Computed values

| crystal | symmetry | case | theory | remark | result |
|---|---|---|---|---|---|
| α-Ga2O3 | R-3c | Cu on Ga's site, neutral, 2 unpaired electrons, 1e20 defects/cm³ | r2SCAN + T-matrix and Boltzmann transport | this method missed its lab check; leaves out scattering by the defect's spin or reorientation | mean phonon-defect scattering rate (1.5 THz) 0.093 ns⁻¹; mean phonon-defect scattering rate (2 THz) 0.33 ns⁻¹; mean phonon-defect scattering rate (3 THz) 2.2 ns⁻¹; mean phonon-defect scattering rate (4 THz) 12 ns⁻¹; mean phonon-defect scattering rate (6 THz) 16 ns⁻¹; mean phonon-defect scattering rate (8 THz) 10 ns⁻¹ |
| an O vacancy near the interface of amorphous HfO2 on amorphous Al2O3 | - | 1.9 Å into the amorphous Al2O3 from interface 1 | HISS | one site in one model; a lower structure may be missing; the same calculation in HSE06 missed its lab check | transition level above valence band of amorphous HfO2 (+2/0) 4.54 eV |
| Hf1 O4 Zr1 | Pc, No. 7 | Ta(Hf)–Si(Hf) center, polar orthorhombic phase, Hf and Zr in alternate (001) planes, charge +1, C1 symmetry, local vibrational mode: the 2nd highest of 3, mostly of atoms other than the defect's Si | PBEsol at r2SCAN's lattice | its lab check passed, but had no case like this | harmonic wavenumber 845 cm-1 |
| antipolar orthorhombic (Pbca) Hf0.5Zr0.5O2 with N on 3.12% of the anion sites and compensating vacancies on 1.56% of the O sites | - | clamped to the polar phase's (111) plane at +2% biaxial strain, in its own lowest orientation, one quasi-random Hf16Zr16O61N2 cell | r²SCAN | not checked against measurements | energy relative to the polar Pca21 film -0.9 meV per formula unit |
| α-cristobalite SiO2(101) with a surface fluorine density of 4.9 nm⁻² | - | etch step (*O)SiF3 + HF(g) + NH3(g) → *OH + NH3(g) + SiF4(g) (HF breaking the last Si-O back bond, with NH3 as the proton's relay; once the site has reacted with 2 HF), simulation box with 1.63 nm² in-plane area | r2SCAN+rVV10 | this method missed its lab check on barriers; a barrierless path may exist; a higher saddle may lie on the way; the saddle covers only a later part of the step; the saddle covers only part of the step | reverse barrier (from the adsorbed products) 0.05 eV |
| Ga1 N1 | - | N(i)–B(Ga) center, charge +2, Cs symmetry, local vibrational mode: the 3rd highest of 11 | r²SCAN | - | share of the mode's kinetic energy (on the defect's B) 0.31; share of the mode's kinetic energy (on an N 1.47 Å from the defect's B) 0.18; share of the mode's kinetic energy (on an N 1.46 Å from the defect's B) 0.16; share of the mode's kinetic energy (on the defect's N) 0.14; share of the mode's kinetic energy (on an N 1.40 Å from the defect's N, the higher in share of 2 such) 0.09; share of the mode's kinetic energy (on an N 1.40 Å from the defect's N, the lower in share of 2 such) 0.09 |
| CH3CH2OH adsorbed on Ir(111) precovered with 2.9 CH2CHCH2 per nm² | - | 1.03 nm² cell | r2SCAN+rVV10//rev-vdW-DF2 | the same calculation in rev-vdW-DF2 missed its lab check on clean surfaces; it binds differently on the clean surface | change in adsorption energy from the clean surface (positive if weaker) 0.34 eV |
| loss of H from Rh(CH2CHCH2)(CO)2* giving Rh(CH2CCH2)(CO)2* + H* on Si-terminated MnP-type RhSi(011), axes b < a < c, pre-dosed with 12.6 Si per nm² | - | slab area 1.58 × 10⁻¹⁴ cm² per cell | harmonic transition-state theory on optB88-vdW//rev-vdW-DF2 | the same calculation in rev-vdW-DF2 missed its lab check on clean surfaces' barriers; the barrier may be too high, as the path starts above the reactants' lowest state; the search may have missed a lower arrangement of the layer; may be too fast, as any rise to the separated fragments isn't counted | log10 of the reaction probability per collision from the gas (300 °C) -4.0 |
| Si2 W1 | I4/mmm, No. 139 | Nb in solid solution, chemical potentials bounded by the elemental phases or spontaneous vacancy formation, competing compounds not considered | RPBE on r2SCAN geometries | not checked against measurements; may not be converged with the cell's size; this route is in doubt | equilibrium activation energy of diffusion as an interstitial, from its most stable site (W-rich) 9.67 eV; equilibrium activation energy of diffusion as an interstitial, from its most stable site (Si-rich) 10.57 eV |
| ZnS | F-43m | interstitial Ag at the Zn core of the 30° Shockley partial, Burgers vector 1/6⟨112⟩, line along ⟨110⟩, glide plane (111), core structure: glide set, unreconstructed, one defect per 15.2 Å of line | r²SCAN | this method missed its lab check in Si; includes the potential of a charged line, which depends on the cell | binding energy to the dislocation (positive if they attract, charge +1) 0.22 eV; binding energy to the dislocation (positive if they attract, charge -1) 2.96 eV |
| Hf0.25Zr0.75O2:Al (6.25 cat%) in the monoclinic P21/c phase with compensating V_O on 1.56% of sites | - | stress-free, Zr23Hf7Al2O63 SQS supercell, one configuration | HSE06 | not checked against measurements | shortest edge of the pseudocubic cell 5.138 Å; middle edge of the pseudocubic cell 5.154 Å; longest edge of the pseudocubic cell 5.316 Å |
| La1 Si2 | I41/amd, No. 141 | randomly located silicon vacancy defects (V_Si), mean over directions with stationary atoms, defect-to-lattice-site ratio 6.2:100, or 9% of the silicon positions | r2SCAN + Kubo-Greenwood on PBEsol geometries | from only one cell | residual resistivity 89.4 μΩ cm; residual resistivity per defect concentration 14 μΩ cm per % of sites |